Simulation summary

Compound  System  Theory  Remark  ⁶⁷Zn quadrupolar coupling constant C_Q [MHz]
amorphous InGaZnO$_4$ (a-InGaZnO$_4$)  Zn atom (bonded to 4 O; 3.01 Å from the defect) at an O vacancy holding two H (charge 0; as two H on metals; the missing O was bonded to 3 In and 1 Zn; nearest metals Zn at 1.9 Å, In at 2.2 Å, In at 2.2 Å, In at 2.3 Å and Zn at 3.0 Å)  HSE06 on r2SCAN geometries  such values missed their lab check; a learned potential made the glass  -14.5